InAsAl$_{2}$N$_{4}$ (P$\bar{4}$2m, #111) | PW91 | near-Fermi-level density of states (DOS, window half-width ≈ 0.2 eV) 0.115 states/eV per atom
ordered W$_{0.5}$Mo$_{0.5}$O$_{3}$ (P4cc, #103) | r2SCAN (remark: without LO-TO splitting) | highest optical phonon frequency at Γ 1053 cm-1
PbSrTi$_{2}$O$_{6}$ (P4/mmm, #123), at p = 20 GPa | PBE | hole conductivity effective mass (directional harmonic mean) 0.472 mₑ
Pb2GaNbO6 (Amm2) | MACE-MPA-0 (machine-learned potential) | E$_{f}$ -1.97 eV per atom
Zr$_{2}$Si$_{3}$O$_{10}$ (C2, #5) | r2SCAN (remark: doubtful) | hole conductivity effective mass (directional harmonic mean) 2.873 mₑ
ordered BiBr$_{1.5}$I$_{1.5}$, isolated sheet, +4.8% in-plane uniaxial strain perpendicular to the shortest lattice vector, other dimensions fixed | HSE06@PBE (remark: doubtful) | ionization potential 7.37 eV
WMoS$_{3}$Se (P3m1, #156), +1% biaxial strain parallel to (0001) | PBE+D3(BJ) (remark: without LO-TO splitting) | highest optical phonon frequency at Γ 439 cm-1
TaW$_{3}$Ag (Cm, #8), uniaxially strained by +1% along [001] | PBEsol (remark: doubtful: the average over energy may be far from the value at the Fermi level itself, and can even change the other way) | near-Fermi-level density of states (DOS, window half-width ≈ 0.2 eV) 0.635 states/eV per atom